r2SCAN meta-GGA predicts that an In atom occupying an W site in amorphous W<sub>39</sub>Si<sub>23</sub>N<sub>38</sub> (averaged over sites) (remark: not checked against measurements; a learned potential made the glass; some hops differ from the host atom's; only 1 site gave a value; sites were chosen for an easy hop of the host's atom) has a Q − Q<sub>self</sub> for the vacancy hop, with W as the self-diffusing atom (barrier difference less binding) of -0.75 eV.
rev-vdW-DF2 predicts that the reaction NH2* → NH* + H* on Mo(321) precovered with 14.4 NH per nm² (1.11 nm² cell) (remark: not checked against measurements; the search may have missed a lower arrangement of the layer) has an energy of reaction with all species adsorbed separately of 0.10 eV.
DD-PBE0 predicts that an interstitial N2 molecule in amorphous Ga-Zn oxide (Ga:Zn = 1:2) (mean over sites beside voids, Fermi level at the conduction band minimum, against N2 gas) (remark: a learned potential made the glass; not checked against measurements; without dispersion) has a defect formation energy E^f[X^q] for q = 0 of 0.55 eV.
r2SCAN+rVV10 on r2SCAN geometries predicts that cleavage along the (111) plane of CdSe (F-43m) (cut with steps, periodic cell with sides 8.67 and 8.67 Å and included angle 60°) (remark: not checked against measurements; may depend on the slab's thickness) has an ideal work of separation to form two relaxed surfaces in the most favorable configuration found with r2SCAN of 1.148 J m⁻².